DFT results

Compound & Case & Method & Remark & Oxygen K-edge photoabsorption cross section at peak 1 of 2 [Mb] & O K-edge XAS peak cross-section (peak 2 of 2) [Mb] \\
\hline
amorphous InGaZnO4 generated with a cooling rate of 3 K/ps & O atom (neighbours Ga at 1.95 Å (which has 4 O), Ga at 2.00 Å (4 O), In at 2.07 Å (4 O), Zn at 2.11 Å (5 O); 2.44 Å from the defect) at an O vacancy (charge +2; the missing O was bonded to 2 In, 1 Ga and 1 Zn; nearest metals Zn at 2.0 Å, In at 2.4 Å, Ga at 2.6 Å, In at 2.8 Å and Zn at 3.2 Å), broadening width 1 eV, energies corrected to reproduce the experimental peak in ZnO & LAK with a full core hole on r2SCAN geometries & not checked against measurements; a learned potential made the glass & 1.04 & 0.52 \\